[PBEsol] BaPdF6 (Fm-3m): static dielectric constant = 4.8
[r2SCAN] Ga2AlB2N5 (R3m): ΔHf = -0.75 eV/atom
[r2SCAN] MnP-type NiSi (Pnma), +2% biaxial strain in the (100) plane: density of electronic states g(E) within roughly 0.2 eV on either side of the Fermi level = 0.260 states/eV per atom, average in-plane stress (tensile positive) = 5.372 GPa
[r2SCAN] MgHf3N4 (Pm-3m) (remark: without LO-TO splitting): highest-frequency Γ mode without LO–TO splitting = 551 cm-1